A vanadium-on-Mn substitution in G-phase Al12Mn (1 out of 4) was studied in GGA-PBEsol, where its substitution energy equals 0.26 eV.